DFT results

When LaZn4 (space group I4/mmm) is calculated with DFT (r2SCAN), the mean Bader charge (La) is 1.51 e and the mean Bader charge (Zn) is -0.38 e.
We ran r2SCAN+rVV10 on triclinic C7H5LaO7S (space group P-1, triclinic) and found that its mean Bader charge (La) is 2.32 e, its mean Bader charge (H) is 0.31 e, its mean Bader charge (C) is 0.31 e, its mean Bader charge (O) is -1.34 e and its mean Bader charge (S) is 3.32 e.